Calculated properties

* 4H-SiC, Mn substitutional on Si, 4H, Si(k) site, charge state +1, 2 unpaired electrons, free-carrier scattering neglected, defect concentration 1 × 10²⁰ cm⁻³, directionally averaged: PBEsol (partly with r²SCAN force constants) + T-matrix and Boltzmann transport (remark: the same calculation in r2SCAN missed its lab check on dopants that give free carriers; leaves out scattering by the defect's spin or reorientation; from a small supercell, whose images affect the defect strongly) lattice thermal conductivity at 300 K with defect scattering from the mass difference only 284 W/(m K)
* gas-phase silylation MoH2Cp2 + SiH4 → MoH2(SiH3)Cp + CpH: PW6B95-D3(BJ)//ωB97X-D3(BJ) (remark: not checked against measurements) reaction enthalpy ΔHr (298 K) 263.8 kJ mol⁻¹
* a-InGaZnO4 (cooling rate 270 K/ps), In atom (bonded to 6 O at 2.07 to 2.45 Å), pristine, quenched model 1: r²SCAN with semicore states (remark: such values missed their lab check, which had only other elements; a learned potential made the glass; the sign means little, as η is near 1) C_Q(¹¹⁵In) -204 MHz
* dissociation of Al(N(CH3)2)2Br* into Al(N(CH3)2)2* and Br* on Al-terminated γ-TiAl(110): harmonic transition-state theory on rev-vdW-DF2 (remark: this method missed its lab check on barriers) base-10 logarithm of the forward reaction rate constant in s⁻¹ at 200 °C 9.6, base-10 logarithm of the forward reaction rate constant in s⁻¹ at 300 °C 10.1, base-10 logarithm of the forward reaction rate constant in s⁻¹ at 400 °C 10.5, log10 of the reverse reaction rate per site in s⁻¹ at unit coverages and 300 °C 11.2, log10 of the reactive uptake coefficient per gas-surface collision at T = 300 °C 0.0
* an adlayer of BH on Ru(0001), 1.02 nm² cell: r²SCAN+rVV10//rev-vdW-DF2 mean formation energy per adsorbate at 1.0 per nm², against BH3(g) and H2(g) -1.84 eV, mean formation energy per adsorbate at 5.9 per nm², against BH3(g) and H2(g) -2.18 eV, mean formation energy per adsorbate at 11.8 per nm², against BH3(g) and H2(g) -2.04 eV, mean formation energy per adsorbate at 15.7 per nm², against BH3(g) and H2(g) -1.91 eV, mean formation energy per adsorbate at 16.7 per nm², against BH3(g) and H2(g) -1.88 eV, mean formation energy per adsorbate at 17.7 per nm², against BH3(g) and H2(g) -1.85 eV
* the reactant complex of the gas-phase oxidative addition CoCp(CO) + CH3OH → CoH(CH3O)Cp(CO), triplet: PW6B95-D3(BJ)//ωB97X-D3(BJ) (remark: not checked against measurements) 298 K enthalpy referenced to the isolated reactants -33.4 kJ mol⁻¹
* clean Cu(111), ordered monolayer of the carboxylic acid C12H25NO2 (R-COOH → RCOO* + ½ H2, R = 11-aminoundecyl): rev-vdW-DF2 (remark: this kind of calculation missed its lab check) optimal packing density among 3.64, 4.55 and 5.21 (lowest energy per molecule) 4.55 molecules/nm²
* oxygen vacancy (V_O) close to the interface between amorphous Al2O3 and amorphous InGaZn4O7, 0.4 Å into the amorphous Al2O3 from interface 2, total charge +2, reaction: H in the O vacancy + H on a nearby anion → the vacancy + H2: HSE06 + transition-state theory with a kT/h prefactor (remark: one path at one site in one model; more than one step, with one saddle converged; not checked against measurements) log10 kf (kf in s⁻¹, ZPE-corrected) at 125 °C 3.2, log10 kf (kf in s⁻¹, ZPE-corrected) at 400 °C 7.4